Simulation summary

[r²SCAN+rVV10] Pca2_1 ZrO2(001) ferroelectric capacitor with RuAl(110) top and bottom electrodes in short circuit, 8 cation planes thick, CsCl-type RuAl strained to fit the film, abrupt single-domain model, polarization counted from cubic fluorite, polarized from bottom to top, with one O moved from the film's outermost layer into the electrode at the bottom interface, one per 80 Å², neutral cell (remark: not checked against measurements): distance from the vacancy to the nearest Zr atom after relaxation = 2.24 angstrom, distance from the vacancy to the nearest Ru atom after relaxation = 1.95 angstrom, distance from the vacancy to the nearest O atom after relaxation = 2.46 angstrom, distance from the vacancy to the nearest Al atom after relaxation = 1.96 angstrom, relaxed d_min(O–Ru) for the moved O = 2.12 angstrom, distance from the moved O to the nearest O (after relaxation) = 2.65 Å